Calculated properties

- InSc5 in #65: r²SCAN normalized volume derivative of the magnetic moment, (V/M)(dM/dV) 0.74, inverse volume compressibility 62.0 GPa